[r²SCAN] AgCuP2O6 [C2/c]: number of 2p electrons per oxygen atom in filled states = 4.8, O 2p-band center vs. VBM (occupied states) = -5.46 eV
[r²SCAN shifted to the HSE06 gap with spin–orbit coupling] FrK2At3 [P-3m1]: E_onset (direct absorption, α = 1/μm) = 2.97 eV, computed E_onset − E_g = 0.03 eV, E_onset (direct absorption, α = 10/μm) = 4.33 eV, direct absorption coefficient at 589 nm = 0.00 per μm, photovoltaic efficiency limit of a 0.5 μm film from direct optical transitions = 4.8 %